First-principles data

Q: What does HSE06 on r2SCAN geometries give for an O atom (bonded to 2 In, 1 Ga and 1 Zn at 1.94 to 2.31 Å) in InGaZnO4 (amorphous) (pristine, quenched model 1) (remark: such values missed their lab check; a learned potential made the glass)?
A: The quadrupole coupling C_Q of ¹⁷O is 1.71 MHz.